Simulation summary

B3LYP-D4/C-PCM with 12 explicit outer waters gives [Ru(CH4N2O)(H2O)5]³⁺ dissolved in water (octahedral, doublet, ligand bound by 1 carbonyl O; ligand, in any protonation state: urea) a mean bond length from Ru to the ligand's carbonyl O of 2.022 Å, a mean Ru–O(aqua) distance of 2.063 Å, a number of H-bonds donated to outer-shell waters of 11 and a number of H-bonds accepted by the solute from the outer waters of 3.